When Be2Ge2AsP3 (Pc, No. 7) is calculated with G0W0 with spin-orbit coupling, the calculated E_gap is 1.55 eV.

When BaIrTe3 (Pnma, No. 62) is calculated with r2SCAN meta-GGA, the V/N is 30.7 Å3/atom.

When Lu2O2(CO3) (Cmcm) is calculated with r2SCAN meta-GGA, the V/N is 11.5 Å3/atom.

When CaScHf3N5 (C2/m, No. 12) is calculated with DFT (PBEsol), the magnetization M is 0.00 μB/atom.

When MgHfZr2N4 (P42/mmc) is calculated with r2SCAN meta-GGA, the magnetization M is 0.00 μB/atom.

When BaCuSi (P2_13, No. 198) is calculated with r2SCAN meta-GGA, the magnetization M is 0.00 μB/atom.

When BaMg3Al2Ge2O10Cl2 (C2, No. 5) is calculated with r2SCAN meta-GGA, the calculated E_gap is 5.10 eV.

When the (10-14) facet of Ti3Ir2AlB4 (P6_3/mmc, No. 194) is calculated with r2SCAN meta-GGA, the WF is 4.27 eV.

We ran r2SCAN meta-GGA on Cu5ZnSe4 (P-4, No. 81) and found that its magnetization M is 0.00 μB/atom.

When Zr3In2C2 (R-3m, No. 166) is calculated with r2SCAN meta-GGA, the V/N is 17.9 Å3/atom.

We ran r2SCAN meta-GGA on RbAgCuVS4 (Ama2, No. 40) and found that its magnetization M is 0.00 μB/atom.

When the (010) facet of α-BiNbO4 is calculated with r2SCAN meta-GGA, the E_surf is 0.68 J/m2.